Simulation summary

Formula  Case  Functional  Remark  Result
H2O uptake by the [Ge(C2H3O2)(OH)4]⁻ anion in aqueous solution yielding the [Ge(C2H3O2)(OH)5]²⁻ dianion and H⁺  ligand, in any protonation state: acetate  r2SCAN-D4/SMD//B3LYP-D4 with no outer waters and a literature proton hydration energy  the same calculation in ωB97M-V/SMD missed its lab check; the method's mean absolute error on like measurements is 4.0 log units  −log₁₀ Ka (T = 25 °C) 18.1
aqueous-phase conversion of [WO2(HPO4)(OH)(H2O)2]⁻ to [WO2(HPO4)(OH)2(H2O)]²⁻ with release of H⁺  ligand, in any protonation state: phosphate  ωB97M-V/SMD//B3LYP-D4 with no outer waters and a literature proton hydration energy  this method missed its lab check; the method's mean absolute error on like measurements is 4.1 log units  −log₁₀ Ka (T = 25 °C) 3.0; standard reaction free energy ΔG° at 25 °C 17.1 kJ/mol
deprotonation of aqueous [Mo(NH3)(H2O)5]³⁺ to give [Mo(NH3)(OH)(H2O)4]²⁺ and H⁺  -  ωB97M-V/SMD//B3LYP-D4 with no outer waters and a literature proton hydration energy  this method missed its lab check; the method's mean absolute error on like measurements is 4.1 log units  −log₁₀ Ka (T = 25 °C) -1.9; standard reaction free energy ΔG° at 25 °C -10.6 kJ/mol
the aqueous equilibrium C6H8N3O2⁻ ⇌ C6H7N3O2²⁻ + H⁺  ligand, in any protonation state: L-histidinate  r2SCAN-D4/SMD//B3LYP-D4 with no outer waters and a literature proton hydration energy  the same calculation in ωB97M-V/SMD missed its lab check; the method's mean absolute error on like measurements is 3.4 log units  −log₁₀ Ka (T = 25 °C) 18.6
deprotonation of aqueous [Cr(C6H5N3)(H2O)5]³⁺ to give [Cr(C6H5N3)(OH)(H2O)4]²⁺ and H⁺  ligand, in any protonation state: benzotriazole  PBE0-D3(BJ)/SMD//B3LYP-D4 with no outer waters and a literature proton hydration energy  the same calculation in ωB97M-V/SMD missed its lab check; the method's mean absolute error on like measurements is 4.1 log units  −log₁₀ Ka (T = 25 °C) -2.6
aqueous-phase conversion of [WO2F2(OH)(H2O)]⁻ to [WO2F2(OH)2]²⁻ with release of H⁺  -  LC-ωPBE-D3(BJ)/SMD//B3LYP-D4 with no outer waters and a literature proton hydration energy  the same calculation in ωB97M-V/SMD missed its lab check; the method's mean absolute error on like measurements is 4.1 log units  −log₁₀ Ka (T = 25 °C) 11.2
aqueous equilibrium [SiF(OH)4]⁻ ⇌ [SiO2F(OH)]²⁻ + H2O + H⁺  -  DLPNO-CCSD(T)/CBS//B3LYP-D4 plus ωB97M-V/SMD solvation with no outer waters and a literature proton hydration energy  the same calculation in ωB97M-V/SMD missed its lab check; the method's mean absolute error on like measurements is 4.4 log units  −log₁₀ Ka (T = 25 °C) 23.3
aqueous equilibrium [CoCl4(H2O)2]⁻ ⇌ [CoCl4(OH)]²⁻ + H2O + H⁺  -  ωB97M-V/SMD//B3LYP-D4 with 12 explicit outer waters  this method missed its lab check; the method's mean absolute error on like measurements is 1.6 log units; a closed shell was kept, though an open one is lower  −log₁₀ Ka (T = 25 °C) 10.1; standard reaction free energy ΔG° at 25 °C 57.7 kJ/mol
the aqueous equilibrium [Cr(C3H4N2)(H2O)5]³⁺ ⇌ [Cr(C3H4N2)(OH)(H2O)4]²⁺ + H⁺  ligand, in any protonation state: imidazole  r2SCAN-D4/SMD//B3LYP-D4 with 12 explicit outer waters  the same calculation in ωB97M-V/SMD missed its lab check; the method's mean absolute error on like measurements is 2.6 log units  −log₁₀ Ka (T = 25 °C) 2.6
[Pd(NH3)2(H2O)2]2+ = [Pd(NH3)2(OH)(H2O)]+ + H+ (aqueous)  -  DLPNO-CCSD(T)/CBS//B3LYP-D4 plus ωB97M-V/SMD solvation with no outer waters and a literature proton hydration energy  the same calculation in ωB97M-V/SMD missed its lab check; the method's mean absolute error on like measurements is 4.4 log units  −log₁₀ Ka (T = 25 °C) 3.7
acid dissociation [LaF(H2O)8]²⁺ ⇌ [LaF(OH)(H2O)6]⁺ + H2O + H⁺ in water  -  PBE0-D3(BJ)/SMD//B3LYP-D4 with 12 explicit outer waters  the same calculation in ωB97M-V/SMD missed its lab check; the method's mean absolute error on like measurements is 2.2 log units  −log₁₀ Ka (T = 25 °C) 7.3
the aqueous equilibrium [CoF4(H2O)2]⁻ ⇌ [CoF4(OH)(H2O)]²⁻ + H⁺  -  ωB97M-V/SMD//B3LYP-D4 with 12 explicit outer waters  this method missed its lab check; the method's mean absolute error on like measurements is 1.6 log units  −log₁₀ Ka (T = 25 °C) 7.1; standard reaction free energy ΔG° at 25 °C 40.8 kJ/mol
acid dissociation [Bi(H2O2)(OH)(H2O)4]²⁺ ⇌ [Bi(HO2)(OH)(H2O)3]⁺ + H2O + H⁺ in water  ligand, in any protonation state: peroxide  r2SCAN-D4/SMD//B3LYP-D4 with 12 explicit outer waters  the same calculation in ωB97M-V/SMD missed its lab check; the method's mean absolute error on like measurements is 2.6 log units  −log₁₀ Ka (T = 25 °C) 0.6
the aqueous equilibrium [GeF2(OH)2(H2O)2] ⇌ [GeF2(OH)3]⁻ + H2O + H⁺  -  PBE0-D3(BJ)/SMD//B3LYP-D4 with 12 explicit outer waters  the same calculation in ωB97M-V/SMD missed its lab check; the method's mean absolute error on like measurements is 2.2 log units  −log₁₀ Ka (T = 25 °C) 0.0
reaction C5H10NO2⁺(aq) ⇌ C5H9NO2(aq) + H⁺(aq)  ligand, in any protonation state: L-prolinate  ωB97M-V/SMD//B3LYP-D4 with 12 explicit outer waters plus a DLPNO-CCSD(T) correction found without them  the method's mean absolute error on like measurements is 1.0 log units  −log₁₀ Ka (T = 25 °C) 0.7
the aqueous equilibrium [VOF(OH)2] ⇌ [VO2F(OH)]⁻ + H⁺  -  PBE0-D3(BJ)/SMD//B3LYP-D4 with no outer waters and a literature proton hydration energy  the same calculation in ωB97M-V/SMD missed its lab check; the method's mean absolute error on like measurements is 4.1 log units  −log₁₀ Ka (T = 25 °C) 0.6